Formula  Space group  Case  Method  Remark  Result
Zr2MnRh  -  (110) film, about 11 Å thick, with Fe for the outermost Mn  DFT-r2SCAN  -  work function 4.15 eV
monoclinic Pt₂Te₃  No. 12  -  DFT-r2SCAN  -  density of states within about 0.4 eV of the Fermi level 0.308 states/eV per atom
Hf3N2O3  Cm  P substituting for N (site 1 of 4), 1 in 8  DFT-HSE06  doubtful: it includes the strain energy of another functional's geometry  substitution energy 4.17 eV
Sc4Ru2ZnGa  R-3m  Sn substituting for Zn, 1 in 4  HSE12  -  density of states within about 0.4 eV of the Fermi level 0.384 states/eV per atom
monoclinic Sn₃Pt₂S₁₀  No. 12  two-dimensional structure, 2 layers  r2SCAN+rVV10  -  electron affinity 4.87 eV
monoclinic CsCrP₂S₇  No. 5  As_S (site 1 of 4), 1 in 28  SOGGA  doubtful: the run may have ended in a false, metastable or unconverged electronic or spin state  net spin moment of the cell 13 μB
AgHS  Ama2  (110) surface, 10.8 Å film  PET-MAD-S 1.6 (machine-learned potential)  -  surface energy 0.16 J/m2
tetragonal Pt₂CuAl  No. 123  -  DFT-HSE06  -  density of states within about 0.4 eV of the Fermi level 0.174 states/eV per atom
TaW2MoP4  P-6m2  S substituting for P (next to 3 Ta and 3 W), 1 in 16  DFT-HSE06  -  density of states within about 0.4 eV of the Fermi level 0.328 states/eV per atom
monoclinic Ba₆S₅Te  No. 12  V_Ba⁰ (site 2 of 2), 36-atom cell  DFT-r2SCAN  -  net spin moment of the cell 1.935 μB
triclinic Hf₃Sn₂Se₅Te₅  No. 1  Teᵢ⁰, 30-atom cell  OFR2  -  density of states within about 0.4 eV of the Fermi level 0.287 states/eV per atom
rhombohedral HgInPSe(112̄0)  No. 160  10.5 Å film  DFT-HSE06  -  theoretical smallest direct gap 1.453 eV